Q: What does PBEsol give for a (11-20) slab of α-sodium aluminate (R-3m) (5.7 Å film)?
A: The average nearest-neighbor distance ⟨dNN⟩ is 1.931 Å, the geometric slab thickness excluding atomic radii is 5.341 Å and the minimum distance between any two atoms is 1.775 Å.

Task: estimate the PBEsol result for a (100) slab of MnP-type chromium arsenide (11.2 Å film) (remark: doubtful: the cells may differ in a second way, such as a distortion that only some of them made, so their differences needn't come from the stated change).
Answer: average nearest-neighbor distance ⟨dNN⟩ 2.434 Å, geometric slab thickness excluding atomic radii 10.97 Å and minimum distance between any two atoms 2.414 Å

Q: What does PBEsol give for a (100) slab of tetragonal InGaAl2N4 (I-4) (9.1 Å film)?
A: The average nearest-neighbor distance ⟨dNN⟩ is 1.870 Å, the geometric slab thickness excluding atomic radii is 8.296 Å and the minimum distance between any two atoms is 1.465 Å.

Task: estimate the PBE+D3(BJ) result for a 2D form of monoclinic WMoTe4 (Pm) (2 layers).
Answer: average nearest-neighbor distance ⟨dNN⟩ 2.741 Å, z_max − z_min of the atomic positions 10.88 Å and average spacing between neighboring layers 6.739 Å

Q: What does LDA give for a (11-20) slab of trigonal CaZn2Sb2 (P-3m1) (8.7 Å film)?
A: The average nearest-neighbor distance ⟨dNN⟩ is 2.713 Å, the geometric slab thickness excluding atomic radii is 7.067 Å and the minimum distance between any two atoms is 2.597 Å.

Task: estimate the PBE result for a (010) film of WGeSi (about 8 Å thick ({001} on the underlying tetragonal axes), with Ta for the outermost Ge).
Answer: average nearest-neighbor distance ⟨dNN⟩ 2.672 Å, z_max − z_min of the atomic positions 7.048 Å and distance from a substituent to the closest unsubstituted atom of the slab 2.715 Å

Q: What does PBEsol give for the (100) surface of C49 HfSi2 (Cmcm) (9.1 Å film)?
A: The average nearest-neighbor distance ⟨dNN⟩ is 2.523 Å, the geometric slab thickness excluding atomic radii is 7.639 Å and the minimum distance between any two atoms is 2.354 Å.

Q: What does PBE give for a (10-10) slab of wurtzite gallium antimonide (3.8 Å film)?
A: The average nearest-neighbor distance ⟨dNN⟩ is 2.659 Å, the geometric slab thickness excluding atomic radii is 2.066 Å and the minimum distance between any two atoms is 2.659 Å.

Q: What does PBE give for a (10-10) slab of hexagonal iron germanide (14.3 Å film)?
A: The average nearest-neighbor distance ⟨dNN⟩ is 2.449 Å, the geometric slab thickness excluding atomic radii is 13.00 Å and the minimum distance between any two atoms is 2.375 Å.

Q: What does PBE give for a (001) slab of S-MgCuAl2 (3.6 Å film)?
A: The average nearest-neighbor distance ⟨dNN⟩ is 2.548 Å, the geometric slab thickness excluding atomic radii is 2.632 Å and the minimum distance between any two atoms is 2.511 Å.

Task: estimate the PBE+D3(BJ) result for a sheet of SnSSe (Cm) (2 layers).
Answer: average nearest-neighbor distance ⟨dNN⟩ 2.624 Å, z_max − z_min of the atomic positions 9.183 Å and average spacing between neighboring layers 5.940 Å

Q: What does PBEsol give for a film with its surfaces parallel to the (110) planes of InAs (indium arsenide) (about 9 Å thick, with P for the outermost As)?
A: The average nearest-neighbor distance ⟨dNN⟩ is 2.563 Å, the z_max − z_min of the atomic positions is 6.738 Å and the distance from a substituent to the closest unsubstituted atom of the slab is 2.547 Å.